## second transition state of Mo-O bond breaking during aqueous etching of MoO3 with HF (modeled by the MoO2(OH)-OMoO2OH cluster), 3 further explicit waters, etchant at 1 mol/L, a path on which the metal first binds the new group; at this point: Mo-O breaks and H transfer
B3LYP-D4/C-PCM results
Mo–O distance to the leaving group: 2.593 Å
absolute value of the imaginary frequency: 641 1/cm

## reactant complex of the gas-phase ligand exchange MoO2(acac)2 + SiH2I2 → MoO2(acac)I + SiH2IOC(CH3)(CHC(CH3)(O)), singlet; acac: acetylacetonate
ωB97X-D3(BJ) results
scissile Mo–O bond distance: 1.99 Å
molybdenum-oxygen bond order from Mayer analysis for the bond that the reaction breaks: 0.98
scissile Si–I bond distance: 2.42 Å
silicon-iodine bond order from Mayer analysis for the bond that the reaction breaks: 1.13
r_Mo–I (bond formed during the reaction): 4.40 Å
Mo–I Mayer BO (bond made in the reaction): 0.00